## tetragonal MoRh3Zn2 [P4/mmm, tetragonal], (110) surface plane, film thickness 6.0 Å
PET-OMAD-S (machine-learned potential) results
surface formation energy: 2.2 J/m^2

## monoclinic Ge7Si6Sn [Cm, monoclinic]
PBEsol results
calculated largest energy gap near the Fermi level: 0.249 eV
calculated occupied-unoccupied gap: 0.249 eV

## tetragonal CaMgYZn [P4mm, tetragonal], (110) surface plane, film thickness 10.1 Å
r²SCAN+SOC results
work function: 3.2 eV

## rhombohedral copper chromium disulfide [R3m, rhombohedral], neutral Cr on the Cu site, 28-atom supercell
PBEsol results
total magnetic moment per cell: 23.99 μB
maximum local spin moment: 3.042 μB

## triclinic Br4CaTl2 [P-1, triclinic], neutral missing Tl atom, 35 atoms per supercell, pure elements as reference
r2SCAN results
remark: doubtful: it includes the strain energy of another functional's geometry
E_form: 2.6 eV

## rhombohedral Co3NiO8 [R-3m, rhombohedral]
HSE12 results
remark: doubtful: the run may have ended in a false, metastable or unconverged electronic or spin state
maximum local spin moment: 0.728 μB

## scheelite-type ScVO4 [I41/a], As substituting for V, 1 in 8
HSE06 results
cell length a: 4.832 Å
lattice parameter c: 10.65 Å
mean dopant-site bond length (CN = 4): 1.696 Å
relative change in mean atomic volume: -0.136 %

## 1T-titanium(IV) selenide
optPBE-vdW results
average DOS within approximately ±0.4 eV of the Fermi level: 0.344 states/eV per atom

## Ti4SnSiN2 [P-6m2], P substituting for N, 1 in 8
r²SCAN+SOC results
average DOS within approximately ±0.4 eV of the Fermi level: 0.587 states/eV per atom

## SnPtS2Te2 [Pm], neutral S interstitial, 24-atom cell, from the pure elements
rev-vdW-DF2 results
remark: doubtful: it includes the strain energy of another functional's geometry
E_form: 1.2 eV

## CaMg8Al4 [C2/m], neutral O interstitial, 26-atom cell
PBEsol results
average DOS within approximately ±0.4 eV of the Fermi level: 0.370 states/eV per atom

## monoclinic LaLu3O9Y2 [Cm, monoclinic], neutral missing Lu atom (site 2 of 3), 30 atoms per supercell, pure elements as reference
PBEsol results
E_form: 12.7 eV